First-principles data

formula	symmetry	system	functional	result	experiment
MnAl	Pm-3m	+4.5% shear strain between [110] and [001]	PBEsol	density of states within about 0.2 eV of the Fermi level 0.965 states/eV per atom; mean Fermi velocity 2.655 10⁵ m/s; spin polarisation near the Fermi level -81.33 %; largest spin moment on one atom 1.800 μB; energy relative to the unstrained cell 8.599 meV/atom; shear stress 4.993 GPa	unstrained MnAl (τ, P4/mmm): ordered moment 1.94 μB (for Mn)
trigonal O9 Pb3 Sn2 Zr1	P-3m1, no. 164	-	PBE	formation energy -1.74 eV per atom	-
SrPbTi2O6	Fm-3m	-	PBEsol	shear modulus (Hill average) 107.1 GPa; Young's modulus (Hill average) 270.2 GPa; elastic constant C11 333.6 GPa; elastic constant C12 116.1 GPa; elastic constant C44 106.1 GPa	-
Mg2HfGeO6	R3	-	HSE06	calculated smallest direct gap 5.504 eV	-